First-principles data

## NbZr2Mo3N6 (space group P3m1, #156)
revPBE results
density of states within about 0.4 eV of the Fermi level: 0.581 states/eV per atom
spin polarisation near the Fermi level: 0.92 %

## PdCoSi4 (space group R-3m)
PET-OMat-S (machine-learned potential) results
volume: 14.4 Å³ per atom

## GaAlAsSb (space group R3m, #160), +2.25% shear, axes [0001] and [1-100]
PET-OMat-S+D3(BJ) (machine-learned potential) results
energy relative to the unstrained cell: 1.075 meV/atom
shear stress: 0.602 GPa

## NiAgCu2 (space group P21/m, #11), (010) biaxial strain, ε = -2%
DFT (PBEsol) results
longest distance from Ag to its first shell of neighbours: 2.699 Å
strain normal to the (010) plane: 2.292 %

## CaMgCl4 (space group P4/mmm, #123)
DFT (PBE) results
formation energy: -2.12 eV per atom

## Bi2RuFeO6 (space group R3, #146), uniaxial [0001] strain of -1.5%
r2SCAN meta-GGA results
density of states within about 0.2 eV of the Fermi level: 0.496 states/eV per atom
spin polarisation near the Fermi level: 59.05 %
largest spin moment on one atom: 3.968 μB

## YGdO3 (space group P3m1, #156), uniaxial [1-100] strain of -2%
DFT (PBEsol) results
remark: doubtful: the k-points may have missed a band edge, or a crossing of bands
calculated band gap: 3.34 eV

## RbKPb2I6 (space group P4/mmm, #123)
DFT (PBEsol) results
lowest optical phonon at the zone centre (negative if imaginary): -48.29 cm⁻¹